Calculated properties

| formula | space group | theory | remark | result |
|---|---|---|---|---|
| C6O6N3I3 | C2/c | r2SCAN+D4 | - | density 2.88 g/cm^3; formation energy with respect to competing phases 821 meV per atom |
| Y3Pt4Ga4 | Immm | GGA-PBE | - | bulk modulus B0 116 GPa |
| Ni3Sb | Pmmn | PBEsol+DMFT at 600 K with a fixed double counting, paramagnetic | - | DMFT gap in the paramagnetic phase 0.0 eV; mass enhancement m*/m from DFT+DMFT 1.5; Sommerfeld parameter γ per f.u. in dynamical mean-field theory (DMFT) 9.9 mJ/(mol K²); largest instantaneous local magnetic moment along one axis from DMFT 0.97 μ_B; largest long-lived local moment along one axis in paramagnetic DMFT 0.1 μ_B |
| KLiS·3H2O | R3 | r2SCAN+rVV10 | - | net magnetization 0.00 μB/atom |
| Mn2FeO2(AsO4) | P-1 | r2SCAN+U | - | net magnetization 0.00 μB/atom |
| Ti2PTe2 | R-3m | r2SCAN+rVV10 | - | formation energy -1.04 eV per atom |
| BaSmFe2O5 | P4/mmm | r2SCAN+U | 4f moments left out | largest atomic magnetic moment 3.69 μ_B; saturation magnetic polarisation Js 0.00 T; energy change from FM to the most stable non-FM ordering -123 meV per magnetic atom |
| YPt2B | P6222 | r²SCAN | - | bulk modulus B0 171 GPa |
| Sm2Bi | P-62m | r²SCAN | 4f moments left out | net magnetization 0.41 μB/atom |
| TiFeH6 | P63mc | GGA-PBE | - | average volume per atom 6.5 Å^3/atom |
| FeCo2P2 | C2/m | GGA-PBE | - | average volume per atom 11.8 Å^3/atom |
| CuF3 | R-3c | HSE | - | computed band gap Eg 3.73 eV |